First-principles data

calcium diiodide (CaI₂) (R-3m), neutral Ca self-interstitial, I-rich environment, 36 atoms per supercell | PBEsol+D3 (remark: doubtful: it includes the strain energy of another functional's geometry) | E_form: 7.60 eV
(10-10)-oriented Au₅Sc surface (P-62m), 8.6 Å thick film | WC (remark: doubtful: it includes the strain energy of another functional's geometry) | surface energy: 1.46 J/m2
Al₄As₃Ga₄N₅ (Cm), neutral Ga antisite on the As site (next to 4 Ga), 32 atoms per supercell, pure elements as reference | PET-OMat-S (machine-learned potential) | E_form: 0.89 eV
Mo₅S₆Se₄ (Cm) | r2SCAN+D3(BJ)-ATM | calculated Eg (direct): 1.530 eV